Computed values

Calculations on a surface Ge atom (bonded to 3 Ge, and to Zr of the adsorbate; 0.3 Å above the adsorbate-free surface's top heavy atom) beside the adsorbed product of the step Ge-H* + ZrCp(NMe2)3 → Ge-Zr(C5H5)(NMe2)2* + HNMe2 on hydrogen-passivated Ge(100)-2×1 surface with a single H on every dimer atom (coverage 0.78 × 10¹⁴ cm⁻²) with HSE06 ΔSCF on r2SCAN+rVV10 geometries (remark: its lab check passed, but had no case like this; a 3p hole stands in for the 3d one; the product may have lower forms) yield an E$_{B}$(Ge 3d5/2) (adsorbate-free surface E$_{vac}$ = 0, calibrated to one experimental line) of 33.34 eV and a Ge 3d5/2 binding energy shift relative to the substrate peak of -0.37 eV.